With HSE06 ΔSCF on r²SCAN geometries, we obtain for an O atom (neighbours Ga at 1.84 Å (which has 4 O), Ga at 1.88 Å (4 O), In at 2.25 Å (4 O)) in low-density a-InGaZnO₄ (ρ = 4.75 g/cm³) (melt-quench model no. 3, without defects) (remark: not checked against measurements; a learned potential made the glass) a core-level O 1s binding-energy shift (relative to its element's mean in the defect-free film) of 0.67 eV.
Calculations on Mn on Si's site in CoSi2 in Fm-3m (rich limits set by the pure elements or spontaneous vacancies, ignoring other compounds) with RPBE on r²SCAN geometries (remark: not checked against measurements) yield a solution energy (Co-rich, Mn from bulk Mn) of 0.05 eV and a solution energy (Si-rich, Mn from bulk Mn) of 0.67 eV.
With r²SCAN+rVV10, we obtain for an interstitial C atom (Cᵢ) in alpha-tin(II) oxide in P4/nmm a distance from the C atom to its nearest neighbour, Sn (charge -2) of 2.04 Å.
Calculations on a Ga atom (neighbours O at 1.80, 1.83 and 1.89 Å; nearest metal Ga at 3.17 Å; 1.89 Å from the defect) with the most spin in its sphere at an O vacancy (charge +1; the missing O was bonded to 2 Ga and 1 Zn; nearest metals Ga at 1.9 Å, Zn at 2.0 Å, Ga at 2.2 Å, Ga at 3.7 Å and Zn at 3.9 Å) in amorphous In-Ga-Zn oxide (In:Ga:Zn = 1:3:2) with LAK on r²SCAN geometries (remark: a learned potential made the glass; this form is never the stable one in HSE06) yield a net s spin on the atom (in its PAW sphere) of 0.043 electrons, a net p spin on the atom (in its PAW sphere) of 0.066 electrons and a net d spin on the atom (in its PAW sphere) of 0.008 electrons.
With r²SCAN, we obtain for a near-interface N dangling bond back-bonded to two Al and one Ga for SiO₂ on polar Al₀.₂₅Ga₀.₇₅N faces (0.8 Å into the Al0.25Ga0.75N from interface 2, the N face, (000-1), of Al0.25Ga0.75N against SiO2, total charge 0, reaction: N• + H2 → N-H + H) (remark: one path at one site in one model; not checked against measurements) an energy of the initial state relative to the neutral dangling bond alone and H2 in the gas of 0.60 eV, an energy of the transition state relative to the neutral dangling bond alone and H2 in the gas of 0.66 eV, an energy of the final state relative to the neutral dangling bond alone and H2 in the gas of 0.11 eV and a reaction energy from separated reactants to separated products of -0.10 eV.
With r²SCAN on r²SCAN+rVV10 geometries, we obtain for a T-phase (P42/nmc) HfO₂ (110) film with 6 layers of metal ions and vacuum on both sides (3.6 × 3.6 × 5.2 Å cell setting, each surface with 1 × (2 N in place of 3 O) per 26 Å² cell) (remark: not checked against measurements) an energy of the crystal that it was cut from relative to the bulk monoclinic (P21/c) phase of 147.5 meV per cation.
With RPBE, we obtain for HCl on clean Ni(111) (associative (non-dissociative) adsorption at 1.20 nm⁻²) (remark: the same calculation in r2SCAN+rVV10 missed its lab check; at best metastable, as a reacted form is lower in r2SCAN+rVV10) an adsorption energy (negative if bound) of -0.03 eV.
Calculations on In-As bond breaking by acid hydrolysis (H₃O⁺, aqueous) in the InCl₂(H₂O)-AsH₂ cluster model of InAs (1 M etchant, +3 explicit H2O, hydrolytic cleavage) with ωB97M-V/SMD//B3LYP-D4 (remark: this method missed its lab check; the vibrations don't confirm a saddle; includes the metal's uptake of water; the metal may hold too few waters) yield a Gibbs energy of the second transition state relative to the separated reactants (In-As breaks, 25 °C) of 34.4 kJ/mol.
With r²SCAN+rVV10, we obtain for wurtzite GaN with Hf on 6.25% of the cation sites and compensating vacancies on 2.08% of the cation sites (stress-free, one quasi-random Ga44Hf3N48 cell, single domain) (remark: not checked against measurements) an elastic constant C11 of 331 GPa, an elastic constant C12 of 135 GPa, an elastic constant C13 of 100 GPa, an elastic constant C33 of 351 GPa and an elastic constant C44 of 88 GPa.
Calculations on the etch step (*O)3Si(OH) + HF(g) + HF(g) → (*O)2SiF(OH) + *OH + HF(g) (HF breaking the Si-O back bond, with a second HF as the proton's relay) on amorphous SiO2 with 1.4 free OH per nm² (at the Si that starts bonded to O at 1.62, O at 1.63, O at 1.65 and O at 1.66 Å, whose 1.66 Å bond breaks, 1.45 nm² cell) with rev-vdW-DF2//r²SCAN+rVV10 (remark: not checked against measurements; a lower adsorbed state, with the proton already passed, may exist; one patch of a glass that a learned potential made; one site of one small amorphous model; the surface is metastable, as it has a lower form) yield a co-adsorption energy of both molecules before reaction (negative if bound) of -1.22 eV.
Calculations on gaseous InH(NH2) (name: amidohydridoindium) with PBE0-D3(BJ)//ωB97X-D3(BJ) (remark: not checked against measurements) yield a vertical ionization energy of 7.76 eV and a vertical electron affinity of 0.99 eV.
Calculations on the reaction [C5H7O2]* + Hf(MeCp)2Me(OMe) → Me* + [C5H7O2]Hf(MeCp)2(OMe) (Hf(MeCp)2Me(OMe) = methoxo(methyl)bis(methylcyclopentadienyl)hafnium) at a full inhibitor layer of acetylacetone (enol) (bound by Hacac + NH2* → C5H7O2* + NH3; 3.4 per nm²), less one molecule per cell, on amorphous Si₃N₄ surface with 4.3 NH₂ nm⁻² and 4.3 NH nm⁻² (1.16 nm² supercell) with HSE06-D3(BJ)//r²SCAN+rVV10 (remark: not checked against measurements; a higher saddle may lie on the way; an unconfirmed saddle; its edge-sharing tetrahedra may be unusually reactive; one patch of a glass that a learned potential made; the slab has a lower form) yield a transition-state energy (relative to the separated reactants) of 2.69 eV and an activation barrier (from the adsorbed state) of 3.63 eV.
Calculations on an interstitial Li atom (Liᵢ) in 4H-carborundum (atoms exchanged with reservoirs of the pure elements) with rev-vdW-DF2 with HSE06 band edges (remark: a lower state may be missing; not checked against measurements) yield a formation energy with Fermi level in mid gap of 1.31 eV and a most stable charge with Fermi level in mid gap of 1 e.
Calculations on the band of the symmetric N-C stretch of CH3 bonded to N (mixed with the rock of CH3 bonded to N; 3 modes per cell) at the reacting site after the step O-H* + Hf(NMe2)4 → O-Hf(NMe2)3* + HNMe2 on Ge(100)-(2×1), with one OH and one H on each dimer, and every OH on the same side of the row (1.3 nm² cell) with rev-vdW-DF2 (remark: the product may have lower forms) yield a mean length of the stretching bonds of 1.457 Å.
With a collision-limit estimate on CCSD(T)//PBE0-D3(BJ), we obtain for the gas-phase reaction SiBr(NMe2)3 → SiBr(NMe2)2 + NMe2 (remark: not checked against measurements) a log10 of an upper bound on the high-pressure rate constant in s⁻¹ (200 °C) of -25.2, a log10 of an upper bound on the high-pressure rate constant in s⁻¹ (300 °C) of -17.3 and a log10 of an upper bound on the high-pressure rate constant in s⁻¹ (400 °C) of -11.8.
With r²SCAN, we obtain for an In atom (bonded to 6 O; to 5 O without the defect; 2.94 Å from the defect) at an O vacancy (charge +2; the missing O was bonded to 4 In; nearest metals In at 2.1 Å, In at 2.3 Å, In at 2.7 Å, In at 2.9 Å and In at 3.2 Å) in amorphous multicomponent oxide with In, Ga and Zn cations in a mole ratio of 10:1:1 (remark: not checked against measurements; a learned potential made the glass; without the cell's charged background, about 0.2 eV higher per unit of positive charge; with the core hole its sign may differ) an initial-state In 1s binding-energy shift (relative to its element's mean in the defect-free film) of 0.01 eV and an initial-state In 1s binding-energy shift (relative to the same atom without the defect) of 0.03 eV.